Computed values

r²SCAN+rVV10 run on free-standing ZrO2 slab (parent phase: polar orthorhombic Pca21, orientation: (111), cation layers: 6), polar axis c, 1×2 cell, with 2 × (OH⁻ added on the positive face and H⁺ added on the negative face), doped with 2 Y for Zr and 1 O vacancy per 92 Å² cell, dopants in the middle layers (remark: not checked against measurements) finished: solution energy relative to bixbyite Y2O3 and monoclinic ZrO2 = 0.516 eV per Y